- CdZn2S2Se (11-20) surface (R3m), d_slab = 9.8 Å: r2SCAN+D4 specific surface energy 0.42 J/m2
- BaIrGe (P4/nmm), (100) surface, 4.2 Å film: HSE06 (remark: doubtful: it includes the strain energy of another functional's geometry) specific surface energy 0.85 J/m2
- PtPd3Se8 (C2/m), neutral Pd vacancy (site 1 of 2), 36-atom cell: r2SCAN+rVV10 electronic density of states near the Fermi level (within about 0.4 eV) 0.350 states/eV per atom
- zirconium triselenide (P2_1/m), point defect Sn_Se (site 2 of 3), 1 in every 24 substituted: r2SCAN+D3(BJ) unit-cell edge length a 5.321 Å, unit-cell edge length b 3.750 Å, c-axis lattice parameter 9.722 Å, mean nearest-neighbor distance dNN of the dopant site 2.648 Å, relative change in mean atomic volume -0.718 %
- MgHgSe2 (I-42d), (110) surface, 6.4 Å film: SevenNet-0 (machine-learned potential) specific surface energy 0.30 J/m2
- Pt3Cu4 (R3): EAM (force field) elastic modulus C44 37.85 GPa, VRH Poisson's ratio 0.383, polycrystalline longitudinal sound velocity 3.855 km/s, polycrystalline shear wave velocity 1.679 km/s, elastic-constant Debye temperature TD 243.2 K
- MgY3Cu8 (Cm), point defect Va_Y^0 (next to 12 Cu, 1 Mg and 3 Y), 36-atom supercell, elemental reference states: HSE06 (remark: doubtful: it includes the strain energy of another functional's geometry) defect formation enthalpy ΔHf 0.39 eV
- Sc4CoSb (C2/c), point defect Sb_Sc^0 (13-fold site), 24-atom supercell, elemental reference states: PBEsol defect formation enthalpy ΔHf -1.71 eV
- CoPtF6 (P-31c): HSE06 computed maximum bandgap in the neighbourhood of the Fermi energy 3.135 eV, computed ε(lowest unoccupied) − ε(highest occupied) 3.135 eV, maximum atom-resolved spin moment 2.722 μ_B
- RuIr3Si2 (Pmc2_1), point defect Fe_Ir (next to 6 Ir, 2 Ru and 5 Si), 1 in every 12 substituted: r2SCAN+rVV10 (remark: doubtful: it includes the strain energy of another functional's geometry) substitutional energy 0.53 eV
- In5GaSb6 (P1), point defect Pb_In (site 2 of 3), 1 in every 15 substituted: MS0 (remark: doubtful: it includes the strain energy of another functional's geometry) substitutional energy 0.81 eV
- In2ZrSe3 (P2_1/m), nanosheet, 1 ML: LDA EA 4.18 eV
- Ni3Au2CuSn6 (P-31m): SCAN+rVV10 (remark: doubtful: it includes the strain energy of another functional's geometry) heat of formation -0.23 eV per atom
- IrRhNi2Al4 (R-3m): MACE-MPA-0 (machine-learned potential) elastic modulus C44 51.59 GPa, VRH Poisson's ratio 0.359, polycrystalline longitudinal sound velocity 5.695 km/s, polycrystalline shear wave velocity 2.674 km/s, elastic-constant Debye temperature TD 380.7 K
- La2AgCu4Ge3 (P-4m2), Ga substituting for Ge (4-fold site), 1 in 12: r²SCAN substitutional energy 0.09 eV
- MgLa7 (Fm-3m), point defect Va_Mg^0, supercell of 32 atoms, under magnesium-rich conditions: PBEsol defect formation enthalpy ΔHf 1.90 eV